Calculated properties

1. amorphous InGaZnO4, Ga atom (bonded to 4 O at 1.83 to 1.93 Å), non-defective cell, melt-quench realization 4: r2SCAN with semicore states (remark: such values missed their lab check; a learned potential made the glass) ⁷¹Ga quadrupolar coupling constant C_Q 21.2 MHz
2. amorphous Ga-Zn-O with Ga:Zn = 2:1, Ga atom (bonded to 5 O; 3.54 Å from the defect) at interstitial H (charge -1; as H on metal; nearest metals Zn at 1.6 Å, Zn at 1.7 Å, Zn at 2.4 Å, Zn at 2.8 Å and Ga at 3.5 Å): HSE06 on r2SCAN geometries (remark: such values missed their lab check; a learned potential made the glass; usually not the lowest form at this charge; includes a lasting rearrangement of the glass) ⁷¹Ga quadrupolar coupling constant C_Q -16.6 MHz
3. amorphous In-Ga-Zn oxide (In:Ga:Zn = 2:2:1), Ga atom (bonded to 5 O at 1.83 to 2.00 Å), defect-free, quenched sample 3: HSE06 on r2SCAN geometries (remark: such values missed their lab check; a learned potential made the glass) ⁷¹Ga quadrupolar coupling constant C_Q -8.9 MHz
4. a-InGaZnO (In:Ga:Zn = 3:2:1), Ga atom (bonded to 4 O; 3.00 Å from the defect) at an O vacancy holding one H (charge -1; as H on metal; the missing O was bonded to 2 In and 2 Ga; nearest metals Ga at 2.0 Å, In at 2.1 Å, In at 2.2 Å, Ga at 2.2 Å and In at 3.5 Å): HSE06 on r2SCAN geometries (remark: such values missed their lab check; a learned potential made the glass; metals trap two of the electrons, and in HSE06 such forms are almost never as stable as charge +1) ⁷¹Ga quadrupolar coupling constant C_Q -15.1 MHz
5. amorphous In-Ga-O with In:Ga = 1:5, Ga atom (bonded to 4 O; to 5 O without the defect; 2.96 Å from the defect) at interstitial H (charge -1; as a hydroxyl; nearest metals Ga at 2.5 Å, Ga at 2.5 Å, Ga at 2.7 Å, Ga at 3.0 Å and Ga at 3.1 Å): DFT (r2SCAN) (remark: such values missed their lab check; a learned potential made the glass; metals trap two of the electrons, and in HSE06 such forms are almost never as stable as charge +1; includes a lasting rearrangement of the glass) ⁷¹Ga quadrupolar coupling constant C_Q 13.7 MHz, η_Q 0.64
6. amorphous Ga-Zn-O with Ga:Zn = 5:1, Ga atom (bonded to 5 O at 1.87 to 2.16 Å), non-defective cell, melt-quench realization 1: LAK on r2SCAN geometries (remark: such values missed their lab check; a learned potential made the glass) ⁷¹Ga quadrupolar coupling constant C_Q 15.7 MHz
7. amorphous Ga2O3, Ga atom (bonded to 5 O; 3.54 Å from the defect) at interstitial H (charge +1; as a hydroxyl; nearest metals Ga at 2.5 Å, Ga at 2.6 Å, Ga at 2.9 Å, Ga at 3.0 Å and Ga at 3.3 Å): HSE06 on r2SCAN geometries (remark: such values missed their lab check; a learned potential made the glass; the sign means little, as η is near 1) ⁷¹Ga quadrupolar coupling constant C_Q -18.1 MHz
8. a-InGaZnO (In:Ga:Zn = 2:1:2), Ga atom (neighbours O at 1.82, 1.87, 1.91 and 1.96 Å; nearest metal Zn at 2.85 Å; 2.78 Å from the defect) at an O vacancy (charge +2; the missing O was bonded to 1 In and 2 Ga; nearest metals Ga at 2.6 Å, In at 2.7 Å, Ga at 2.8 Å, Zn at 3.3 Å and Ga at 3.3 Å): DFT (r2SCAN) (remark: such values missed their lab check; a learned potential made the glass) ⁷¹Ga quadrupolar coupling constant C_Q 34.9 MHz, η_Q 0.60